Computed values

hafnium zirconium tin oxide (Hf2ZrSnO8) [No. 6] was studied in WC (remark: doubtful: it includes the strain energy of another functional's geometry), where its mixing energy relative to HfZrO4 and HfSnO4 in the P21/m structure equals 9.544 meV per atom.